Calculated properties

diamond-cubic Ge (Fd-3m), N on Ge's site next to P on Ge's site, at the measured lattice, charge 0, C3v symmetry by r2SCAN meta-GGA -> ⟨d(N–Ge)⟩ (defect N, 3 neighbors, 64-site cell, 1 k-point) 1.945 Å, ⟨d(P–Ge)⟩ (defect P, 3 neighbors, 64-site cell, 1 k-point) 2.365 Å, total magnetic moment (spin contribution) 0 μB